First-principles data

Within LAK on r²SCAN geometries, an H atom (neighbours Zn at 1.69 Å (which has 3 O), Zn at 1.87 Å (4 O), In at 2.18 Å (5 O); nearest O at 2.42 and 2.58 Å) at interstitial H (charge -1; as H on metal; nearest metals Zn at 1.7 Å, Zn at 1.9 Å, In at 2.2 Å, Ga at 2.7 Å and Ga at 3.1 Å) in amorphous phase of InGaZnO4 (3 K/ps quench) (remark: such values missed their lab check, which had only other elements; a learned potential made the glass; usually not the lowest form at this charge; includes a lasting rearrangement of the glass) is found to have a ²H quadrupole coupling constant C_Q of 0.041 MHz and an asymmetry parameter η of the electric field gradient tensor of 0.75.